Calculated properties

rev-vdW-DF2 gives the dissociation of adsorbed CH3CH(CH3)OH into adsorbed CH3CH(CH3)O and H on CO-precovered Ru(0001) (9.8 CO per nm²) (in-plane cell area 1.02 nm²) (remark: this method missed its lab check on clean surfaces' barriers; the barrier may be too high, as the path starts above the reactants' lowest state) an activation energy from the adsorbed reactant of 1.01 eV and a ΔEa,app (covered − clean), with gas-phase reference states of 0.18 eV.

r2SCAN+rVV10//rev-vdW-DF2 gives CH3CH(CH3)OH(ad) → CH3CH(CH2)OH(ad) + H(ad) on EtCp/Rh(111) (EtCp precoverage 1.9 × 10¹⁴ cm⁻²) (in-plane cell area 1.57 nm²) (remark: the same calculation in rev-vdW-DF2 missed its lab check on clean surfaces' barriers; the slab's lower magnetic state isn't used) an activation energy from the adsorbed reactant of 0.75 eV.

optB88-vdW//rev-vdW-DF2 gives MoF6* → MoF5* + F* on Mo(110) precovered with 10.7 O/nm² (in-plane cell area 1.12 nm²) (remark: the same calculation in rev-vdW-DF2 missed its lab check on clean surfaces' barriers; the layer rearranges into a higher form than its reference, and a lower one may exist; an adsorbed state may be short-lived; the layer has a lower arrangement that the search missed) an activation energy from the adsorbed reactant of 0.31 eV.

rev-vdW-DF2 gives the reaction Al(CH3CH(CH2)CH3)* → Al* + CH3CH(CH2)CH3* on Al/Cu-terminated θ-CuAl2(101) (remark: this method missed its lab check) an activation energy from the adsorbed reactant of 0.76 eV.

RPBE//rev-vdW-DF2 predicts that the reaction CCCH(O)O* → HCOO* + C2* on Ir(100) has an activation energy from the adsorbed reactant of 0.12 eV.

r2SCAN+rVV10//rev-vdW-DF2 gives cleavage of SiCl4* into SiCl3* + Cl* on a tetragonal WSi2(112) slab terminated by Si and pre-covered by 4.8 CH3 per nm² (in-plane cell area 1.24 nm²) (remark: the same calculation in rev-vdW-DF2 missed its lab check on clean surfaces' barriers; only an estimate, as no saddle converged) an activation energy from the adsorbed reactant of 1.89 eV and a transition-state energy relative to the gas-phase reactant of 1.62 eV.

optB88-vdW//rev-vdW-DF2 predicts that the H-transfer step AlH(N(CH3)2)* → Al(N(CH3)2)* + H* on the Al-terminated NiAl(100) surface (remark: the same calculation in rev-vdW-DF2 missed its lab check) has an activation energy from the adsorbed reactant of 0.33 eV.

RPBE//rev-vdW-DF2 predicts that the reaction Al(CH3)(Cp)* → Al(Cp)* + CH3* on Al-terminated D023-ZrAl3(110) has an activation energy from the adsorbed reactant of 0.06 eV.

RPBE//rev-vdW-DF2 predicts that the elementary step CH3C(C)CH* → CH3CC* + CH* on RuAl(110) with mixed Al/Ru termination has an activation energy from the adsorbed reactant of 0.83 eV.

rev-vdW-DF2 gives the reaction NiCp(NO)* → Ni(NO)* + (Cp)* on Ni/Si-terminated NiSi(111) precovered with 4.3 I per nm² (in-plane cell area 1.16 nm²) (remark: this method missed its lab check on clean surfaces' barriers; the layer rearranges into a higher form than its reference, and a lower one may exist; the saddle has no imaginary mode on a rigid slab; DFT didn't follow the whole path; the saddle is mainly another motion than the bond's breaking; further bonds break past the saddle) an activation energy from the adsorbed reactant of 1.64 eV.

r2SCAN+rVV10//rev-vdW-DF2 gives the reaction SiH3Cl* → SiH2Cl* + H* on Co/Si-terminated CoSi(100) precovered with 1.9 (Cp) per nm² (in-plane cell area 1.56 nm²) (remark: the same calculation in rev-vdW-DF2 missed its lab check on clean surfaces' barriers; it may split as it lands; the slab's lower magnetic state isn't used) an activation energy from the adsorbed reactant of 0.53 eV.

rev-vdW-DF2 predicts that CH3CH2CH2CH3* → CH3CH2CH2CH2* + H* on the Al-terminated Ni2Al3(10-11) surface (remark: this method missed its lab check) has an activation energy from the adsorbed reactant of 1.16 eV and a transition-state energy relative to the gas-phase reactant of 0.77 eV.